Calculated properties

ScZrSi4 (space group Amm2, no. 38) | r2SCAN meta-GGA | net magnetic moment μ 0.00 μB/atom
LiNiH2 (space group R-3m, no. 166) | r2SCAN meta-GGA (remark: the magnetic order is undecided) | net magnetic moment μ 0.03 μB/atom
LiTaN2 (space group R-3m, no. 166) | r2SCAN meta-GGA | net magnetic moment μ 0.00 μB/atom
K2Au2SnS4 (space group P-1, no. 2) | r2SCAN+rVV10 | net magnetic moment μ 0.00 μB/atom
InTa2S4 (space group Pmm2) | r2SCAN meta-GGA | net magnetic moment μ 0.00 μB/atom
CoSbTe (space group P213, no. 198) | r2SCAN meta-GGA | net magnetic moment μ 0.00 μB/atom
Th2O2NF (space group Pmmn, no. 59) | r2SCAN meta-GGA | net magnetic moment μ 0.00 μB/atom
Ti2NbN3 (space group P63/mmc) | r2SCAN meta-GGA | net magnetic moment μ 0.00 μB/atom
LaNi4Si (space group P-6m2, no. 187) | r2SCAN meta-GGA | net magnetic moment μ 0.00 μB/atom
Y14Al19B6 (space group P-3m1, no. 164) | r2SCAN meta-GGA | net magnetic moment μ 0.00 μB/atom
K2NaLi(SO4)2 (space group P3, no. 143) | r2SCAN meta-GGA | net magnetic moment μ 0.00 μB/atom
ordered MnSe0.75S0.25 (space group Pmm2, no. 25) | r2SCAN+rVV10 | net magnetic moment μ 0.00 μB/atom
LiPbCl3 (space group R3c, no. 161) | r2SCAN meta-GGA | net magnetic moment μ 0.00 μB/atom
CsYZnTe3 (space group Cmcm) | HSE06 hybrid DFT | net magnetic moment μ 0.00 μB/atom
Tl2Si2O7 (space group C2/m, no. 12) | HSE06 hybrid DFT | net magnetic moment μ 0.00 μB/atom
AgBi6S9 (space group C2/m, no. 12) | r2SCAN+rVV10 | net magnetic moment μ 0.00 μB/atom
HfCrAl6 (space group Cmmm) | DFT (PBE) | net magnetic moment μ 0.14 μB/atom
Rb2Au2Cd (space group P4/mbm, no. 127) | r2SCAN meta-GGA | net magnetic moment μ 0.00 μB/atom
calcium scandate (CaSc2O4) (space group Pnma, no. 62) | r2SCAN meta-GGA | net magnetic moment μ 0.00 μB/atom
ordered Ba0.5Ca0.5O (space group R-3m, no. 166) | r2SCANh | net magnetic moment μ 0.00 μB/atom
niobium monoboride (NbB) (space group Fm-3m, no. 225) | r2SCAN meta-GGA | net magnetic moment μ 0.00 μB/atom
N-phase sodium niobate | r2SCAN meta-GGA | net magnetic moment μ 0.00 μB/atom
Hf2H (space group P3m1, no. 156) | rev-vdW-DF2 | net magnetic moment μ 0.00 μB/atom
BaMo3N6 (space group P6322, no. 182) | r2SCAN meta-GGA (remark: the magnetic order is undecided) | net magnetic moment μ 0.20 μB/atom